r²SCANh predicts that triclinic Cu3AgHg2Si2S8 [P1, no. 1] (remark: doubtful: it includes the strain energy of another functional's geometry) has a Cu2HgSiS4–Ag2HgSiS4 mixing energy (Pmn21 endmembers as reference) of 6.354 meV/atom.